DFT results

Task: estimate the DFT-r2SCAN result for the (001) surface of BaTa2O6 [Pmma] (ending in 2 O over Ta2O2).
Answer: surface energy γ 1.09 J m⁻²

Q: What does r2SCAN with HSE06 band edges give for MgP4 [P21/c]?
A: The p-type Fermi-level pinning energy relative to the valence band maximum is -0.65 eV and the n-type pinning energy below the conduction band minimum is -0.81 eV.

Task: estimate the r2SCAN+U+rVV10 result for the (001) surface of In2Cr3F8 [P-1] (ending in In over F).
Answer: work of cleavage 15.9 meV/Å^2 and tensile surface stress τ averaged over in-plane directions 0.0 N/m

Q: What does DFT-r2SCAN give for the (110) face of tin niobium oxide (SnNb2O6) [No. 15] (outermost layer O, subsurface Sn, a half layer of O, Nb, 2 O and O, from the bulk band edges)?
A: The electron affinity is 3.82 eV.

Task: estimate the DFT-r2SCAN result for the (100) face of iron chromium selenide (FeCr2Se4) [No. 12] (outermost layer Cr, subsurface Se).
Answer: m_loc of the uppermost Cr sites 2.85 Bohr magnetons and m_loc of the uppermost Fe sites 3.52 Bohr magnetons

Q: What does DFT-HSE06 give for a F atom occupying an O lattice site in BaGe4O9 [No. 150] (site 6g at 0.11 0.79 0.69)?
A: The transition level ε(-/+) measured from the VBM is 4.00 eV and the transition level ε(-/+) measured down from the CBM is 1.20 eV.

Task: estimate the r2SCAN+rVV10 with HSE06 band edges result for Se on Ge's site in beta-GeSe2 [P21/c] (site 4e at 0.16 0.5 0.3, in the growth that favours it most) (remark: further charges may be stable).
Answer: defect formation energy E^f for a mid-gap Fermi level 1.36 eV

Task: estimate the DFT-r2SCAN result for mercury zinc sulfide (HgZnS2) [No. 8].
Answer: mean atomic volume 22.5 Å³/atom